{"formula": "amorphous HfO2 with 6.7 OH per nm²", "case": "C atom (in C12H33HfN4; bonded to 3 H and N; one of 4 alike) of reacted Hf(NEtMe)4 (turned into C12H33HfN4 (with H from the slab, on O)), coverage 0.42 per nm²", "xc": "HSE06 ΔSCF on r2SCAN+rVV10 geometries", "remark": "its lab check passed, but had no case like this; one small patch, and a learned potential made the glass; other products may be lower", "C 1s binding energy (referenced to the vacuum level of the adsorbate-free surface, calibrated to one measured line) [eV]": 289.63}
{"formula": "bare Ir(111) slab", "case": "C atom (bonded to 3 H and N) of intact adsorbed HNEtMe, θ = 0.98 nm⁻²", "xc": "r2SCAN ΔSCF on r2SCAN+rVV10 geometries", "remark": "its lab check passed, but had no case like this", "binding energy of the C 1s photoemission line (zero at the Fermi level, calibrated using one measured line) [eV]": 285.38}
{"formula": "bare GaAs(110)", "case": "C atom (bonded to 3 H and Si; one of 6 alike) of intact adsorbed SiMe3(NHSiMe3), coverage 0.74 per nm²", "xc": "PBEsol ΔSCF on r2SCAN+rVV10 geometries", "remark": "its lab check passed, but had no case like this", "C 1s binding energy (referenced to the vacuum level of the adsorbate-free surface, calibrated to one measured line) [eV]": 289.64}
{"formula": "bare Si0.5Ge0.5(100) slab with surface dimers buckled in a p(2 × 2) pattern", "case": "C atom (bonded to H and 2 C; one of 5 alike) of intact adsorbed aniline, θ = 0.82 nm⁻²", "xc": "r2SCAN ΔSCF on r2SCAN+rVV10 geometries", "remark": "one random arrangement of the alloy; less sure, as electrons probably drifted into a level that the hole pulls down", "C 1s binding energy (referenced to the vacuum level of the adsorbate-free surface, calibrated to one measured line) [eV]": 290.07}
{"formula": "hydroxylated α-cristobalite SiO2(101) (single silanols, 4.9 OH/nm²)", "case": "C atom (in C4H9O2Sb; bonded to H, O and C) of the adsorbed product of the step O-Sb(OEt)2* + H → O-Sb(OEt)(OCHMe)* + H2 (earlier: Sb(OEt)3 binds at O-H and loses OEt as EtOH), θ = 0.61 nm⁻²", "xc": "PBEsol ΔSCF on r2SCAN+rVV10 geometries", "remark": "its lab check passed, but had no case like this; the product may have lower forms; less sure, as electrons probably drifted into a level that the hole pulls down; about the mean of a spin-split line", "C 1s binding energy (referenced to the vacuum level of the adsorbate-free surface, calibrated to one measured line) [eV]": 291.23}
{"formula": "clean (001) face of TiSi2 in the C54 structure", "case": "C atom (bonded to H, 2 C and Zr; one of 5 alike) of intact adsorbed ZrCp(NMe2)3, θ = 0.64 nm⁻²", "xc": "PBEsol ΔSCF on r2SCAN+rVV10 geometries", "remark": "its lab check passed, but had no case like this; the thin slab distorts; the surface is metastable, as it has a lower form; at best metastable, as a reacted form is lower; a charge-transfer final state, so the main line may lie higher", "binding energy of the C 1s photoemission line (zero at the Fermi level, calibrated using one measured line) [eV]": 285.28}
{"formula": "pristine am-Al2O3 surface", "case": "C atom (in CH3; bonded to 3 H, and to Al of the surface) of reacted GaMe3 (split into C2H6Ga (on O) and CH3 (on Al)), θ = 0.90 nm⁻²", "xc": "HSE06 ΔSCF on r2SCAN+rVV10 geometries", "remark": "its lab check passed, but had no case like this; one small patch, and a learned potential made the glass; other products may be lower", "C 1s binding energy (referenced to the vacuum level of the adsorbate-free surface, calibrated to one measured line) [eV]": 288.84}
{"formula": "hydroxylated monoclinic ZrO2(-111) surface (4.5 bridging OH/nm²)", "case": "C atom (bonded to 3 H and C) of intact adsorbed BuSH, θ = 0.75 nm⁻²", "xc": "HSE06 ΔSCF on r2SCAN+rVV10 geometries", "remark": "its lab check passed, but had no case like this; at best metastable, as a reacted form is lower; a bond of the surface opens", "C 1s binding energy (referenced to the vacuum level of the adsorbate-free surface, calibrated to one measured line) [eV]": 289.54}
{"formula": "bare Ta(110) slab", "case": "C atom (bonded to 2 H, O and C) of intact adsorbed EtOH, θ = 0.81 nm⁻²", "xc": "r2SCAN ΔSCF on r2SCAN+rVV10 geometries", "remark": "at best metastable, as a reacted form is lower", "binding energy of the C 1s photoemission line (zero at the Fermi level, calibrated using one measured line) [eV]": 286.60}
{"formula": "β-Si3N4(10-10) termination carrying 4.5 NH2 + 4.5 NH per nm²", "case": "C atom (bonded to 3 H and Ga; C-Ga 1.99 Å) of intact adsorbed GaMe3, θ = 0.76 nm⁻²", "xc": "HSE06 ΔSCF on r2SCAN+rVV10 geometries", "remark": "its lab check passed, but had no case like this", "C 1s binding energy (referenced to the vacuum level of the adsorbate-free surface, calibrated to one measured line) [eV]": 287.56}
{"formula": "bare Pt(111)", "case": "C atom (bonded to O and 2 C, and to Pt of the surface; C-O 1.36 Å, C-C 1.49 to 1.53 Å, C-surface Pt 2.11 Å) of intact adsorbed hexafluoroacetylacetone (enol), coverage 0.94 per nm²", "xc": "r2SCAN ΔSCF on r2SCAN+rVV10 geometries", "remark": "its lab check passed, but had no case like this", "binding energy of the C 1s photoemission line (zero at the Fermi level, calibrated using one measured line) [eV]": 285.53}
{"formula": "hydroxylated wurtzite ZnO(0001), with 5.6 bridging OH per nm²", "case": "C atom (in CHO; bonded to H and O, and to O of the surface) of reacted HCOOH (split into OH (on Zn) and CHO (on O and Zn)), coverage 0.92 per nm²", "xc": "PBEsol ΔSCF on r2SCAN+rVV10 geometries", "remark": "the slab has an unscreened polarization field; the slab's own field lowers the top's lines by roughly 0.2 eV against the substrate's; other products may be lower; less sure, as electrons probably drifted into a level that the hole pulls down", "C 1s binding energy (referenced to the vacuum level of the adsorbate-free surface, calibrated to one measured line) [eV]": 291.76}
{"formula": "amorphous HfO2 sandwiched between Ti3AlC(001) electrodes", "case": "added C atom (bonded to 3 Ti at 2.07 to 2.22 Å, 2 Al at 2.11 to 2.17 Å and 1 Hf at 2.30 Å; 0.4 Å outside the electrode's outer plane) at C on O's site (0.4 Å outside the electrode's outer plane) in a stack", "xc": "LAK ΔSCF on r2SCAN geometries", "remark": "atoms' shifts narrowly missed their lab check; one small model of the interface; includes a wider rearrangement of the stack; atoms move off their sites; the stack's own moments are left out", "C 1s CEBE (zero at EF, scale calibrated to one measured line) [eV]": 282.59, "C 1s core-level shift relative to the mean binding energy inside the defect-free electrode [eV]": 0.48}
{"formula": "bare Cu(111) slab", "case": "C atom (bonded to 3 H and N; one of 2 alike) of intact adsorbed SiH3(NMe2), θ = 1.14 nm⁻²", "xc": "RPBE ΔSCF on r2SCAN+rVV10 geometries", "remark": "its lab check passed, but had no case like this", "binding energy of the C 1s photoemission line (zero at the Fermi level, calibrated using one measured line) [eV]": 285.69}
{"formula": "Ru(0001)-(2×2) with 0.25 ML of O in hcp sites", "case": "C atom (bonded to 3 H and C; one of 8 alike) of intact adsorbed Hf(NEt2)4, θ = 0.57 nm⁻²", "xc": "RPBE ΔSCF on r2SCAN+rVV10 geometries", "remark": "its lab check passed, but had no case like this; the hole is probably overscreened in this small cell; a charge-transfer final state, so the main line may lie higher", "binding energy of the C 1s photoemission line (zero at the Fermi level, calibrated using one measured line) [eV]": 285.11}
{"formula": "bare Mo(110)", "case": "C atom (in C14H20HfO; bonded to H, 2 C and Hf; one of 3 alike) of reacted Hf(MeCp)2Me(OMe) (rearranged), coverage 0.65 per nm²", "xc": "r2SCAN ΔSCF on r2SCAN+rVV10 geometries", "remark": "its lab check passed, but had no case like this; other products may be lower", "binding energy of the C 1s photoemission line (zero at the Fermi level, calibrated using one measured line) [eV]": 284.58}
{"formula": "bare W(110) slab", "case": "C atom (in C11H10Co2O5; bonded to O and Co, and to 3 W of the surface; one of 3 alike) of the adsorbed product of the step CCTBA → CO* + C11H10Co2O5* (CCTBA dissociates at its Co-C bond), θ = 0.88 nm⁻²", "xc": "r2SCAN ΔSCF on r2SCAN+rVV10 geometries", "remark": "its lab check passed, but had no case like this; the product may have lower forms", "binding energy of the C 1s photoemission line (zero at the Fermi level, calibrated using one measured line) [eV]": 284.78}
{"formula": "clean TiN(100) slab", "case": "C atom (in C2H6N; bonded to 3 H and N; C-N 1.45 Å) of the adsorbed product of the step Hf(NMe2)3* → Hf(NMe2)2* + NMe2* (earlier: Hf(NMe2)4 dissociates at its bond to NMe2), θ = 0.86 nm⁻²", "xc": "PBEsol ΔSCF on r2SCAN+rVV10 geometries", "remark": "its lab check passed, but had no case like this; the program warned about the relaxation's electronic state; the product may have lower forms; the hole is probably overscreened in this small cell", "binding energy of the C 1s photoemission line (zero at the Fermi level, calibrated using one measured line) [eV]": 285.22}
{"formula": "bare Rh(111) slab", "case": "C atom (in CH3S; bonded to 3 H and S) of reacted MeSH (split into CH3S (on Rh) and H (on Rh)), θ = 1.01 nm⁻²", "xc": "r2SCAN ΔSCF on r2SCAN+rVV10 geometries", "remark": "its lab check passed, but had no case like this; other products may be lower", "binding energy of the C 1s photoemission line (zero at the Fermi level, calibrated using one measured line) [eV]": 284.94}
{"formula": "(2×2) adatom and rest-atom reconstruction of bare Si(111)", "case": "C atom (bonded to H and 2 C) of intact adsorbed acetylacetone (enol), θ = 0.65 nm⁻²", "xc": "HSE06 ΔSCF on r2SCAN+rVV10 geometries", "remark": "the real surface's full reconstruction is left out; at best metastable, as a reacted form is lower", "C 1s binding energy (referenced to the vacuum level of the adsorbate-free surface, calibrated to one measured line) [eV]": 288.94}
{"formula": "clean Cu2O(111) slab", "case": "C atom (in C8H21N2Si; bonded to 3 H and C, and to Cu of the surface) of reacted SiH2(NHtBu)2 (split into C8H21N2Si (on Cu and O) and OH (with O from the slab, with no bond to the surface)), θ = 0.81 nm⁻²", "xc": "r2SCAN ΔSCF on r2SCAN+rVV10 geometries", "remark": "its lab check passed, but had no case like this; another termination may be more stable; the surface is metastable, as it has a lower form; includes a rearrangement of the slab; other products may be lower", "C 1s binding energy (referenced to the vacuum level of the adsorbate-free surface, calibrated to one measured line) [eV]": 290.06}
{"formula": "amorphous InGaZnO4 with 6.9 OH per nm²", "case": "C atom (in C4H13N2OSn; bonded to 3 H and N; C-N 1.46 Å; one of 2 alike) of the adsorbed product of the step O-Sn(NMe2)3* + H2O → O-Sn(NMe2)2(OH)* + HNMe2 (earlier: Sn(NMe2)4 binds at O-H and loses NMe2 as HNMe2), coverage 0.86 per nm²", "xc": "PBEsol ΔSCF on r2SCAN+rVV10 geometries", "remark": "its lab check passed, but had no case like this; one small patch, and a learned potential made the glass; the surface is metastable, as it has a lower form; the product may have lower forms", "C 1s binding energy (referenced to the vacuum level of the adsorbate-free surface, calibrated to one measured line) [eV]": 289.67}